DFT results

| compound | space group | system | functional | remark | result | observed |
|---|---|---|---|---|---|---|
| ordered W0.5Mo0.5Te2 | Cm | - | GLLB-SC | - | directional harmonic mean hole mass ⟨1/mh*⟩⁻¹ 1.480 m₀ | - |
| hexagonal diamond Sn | - | (0001) surface, 11.6-Å-thick slab passivated with hydrogen | r2SCAN+D3(BJ) | doubtful: it includes the strain energy of another functional's geometry | excess energy per unit surface area vs. the bulk and free H2 molecules 0.443 J/m2 | - |
| AlSb | F-43m | Ga substituting for Al, 1 in 27 | PBEsol | - | unit-cell edge length a 6.167 Å; average bond length at the dopant site (4 nearest neighbors) 2.657 Å; relative change in volume per atom -0.090 % | - |
| cadmium iodide CdI2 | - | S atom occupying an I lattice site in a sheet, biaxial strain ε∥ = +1%, S doping level 12.5% | PBEsol | - | workfunction 6.24 eV | - |
| CuPt-ordered In0.5Al0.5P | R3m | - | LDA | doubtful: it includes the strain energy of another functional's geometry | enthalpy of formation -0.39 eV/atom | - |
| GeSiO4 | P21 | (001) surface, 21.4 Å film | PBE0@PBE | - | electron affinity 4.67 eV | - |
| CsRbAg4I6 | Amm2 | Te substituting for I (site 4 of 4), 16.7% Te | r2SCANh | - | calculated largest Eg near the Fermi energy 1.779 eV; calculated ε(lowest unoccupied) − ε(highest occupied) 1.087 eV; total magnetization of the cell 1 μ_B; maximum site-projected spin moment 0.423 μ_B | - |
| indium gallium phosphide In2GaP3 | Imm2 | (010) surface, t_film = 12.1 Å | r2SCAN | - | surface energy σ 0.76 J/m2 | - |
| CoNi | P-6m2 | (11-20) surface, 8.6 Å film | LDA | doubtful: it includes the strain energy of another functional's geometry | surface energy σ 3.15 J/m2 | - |
| ordered Zr0.5Ti0.5N | R-3m | - | PBE | - | unit-cell edge length a 3.133 Å; cell length c 30.68 Å; theoretical density 6.384 g cm⁻³; average nearest-neighbor distance 2.203 Å; closest atom–atom distance 2.165 Å | - |
| niobium selenide NbSe2 | P6_3/mmc | nanosheet, 3-layer | LDA | - | electronic density of states near the Fermi level (within about 0.2 eV) 0.913 states/eV per atom | - |
| Zr2Co2PSb | R3m | neutral Zr-on-Sb antisite, 24-atom cell, from the pure elements | PET-OMat-S (machine-learned potential) | - | defect formation enthalpy ΔHf 3.38 eV | - |
| MoP | P-6m2 | - | RPBE | - | electronic density of states near the Fermi level (within about 0.2 eV) 0.401 states/eV per atom; ⟨vF⟩ 6.079 10⁵ m/s | - |
| Hf4Zr2Se7S5 | - | nanosheet | HSE03 | - | calculated E_gap 1.20 eV | - |
| zinc-blende AlAs | F-43m | neutral Al vacancy, 32-atom cell | PBE | doubtful: the moment doesn't fit the electron count, so bands are partly filled on this k-mesh | calculated largest Eg near the Fermi energy 1.171 eV; calculated ε(lowest unoccupied) − ε(highest occupied) 0.000 eV | undoped AlAs (cubic, F-43m): band gap = 2.16 eV (indirect) |
| lead zirconium titanium oxide Pb2ZrTiO6 | Pmm2 | Bi atom occupying a Pb lattice site, Bi doping level: 25% | PBE | - | unit-cell edge length a 4.056 Å; lattice parameter b 8.218 Å; cell length c 4.210 Å; average bond length at the dopant site (8 nearest neighbors) 2.674 Å; relative change in volume per atom -2.142 % | - |